Calculated properties

Compound  Symmetry  Case  Theory  ⟨ε_⊥⟩ [%]
Cu2ZnSnS4 (CZTS)  I-42m  -0.8% uniaxial strain along [001]  DFT-r2SCAN  0.300
ordered Ge0.75Sn0.25  P-4m2  -1.2% uniaxial strain along [110]  DFT-PBE  0.354